Calculations on Ni substituting for Au (12-fold site) in AgAu6 [P4/mmm] (1 out of 24) with PBEsol yield a density of states within about 0.4 eV of the Fermi energy of 0.380 states/eV per atom.
Calculations on VW3CN3 [P3m1] with HSE06 yield a density of states within about 0.4 eV of the Fermi energy of 0.361 states/eV per atom.
Calculations on a neutral Sb vacancy (next to 2 Au and 8 Ti) in AuTi10Sb5 [C2] (periodic cell with 32 atoms) with optPBE-vdW yield a density of states within about 0.4 eV of the Fermi energy of 1.150 states/eV per atom.
With OFR2, we obtain for Au substituting for Co in Pd3CoSi4 [Pm] (1 out of 4) a density of states within about 0.4 eV of the Fermi energy of 0.285 states/eV per atom.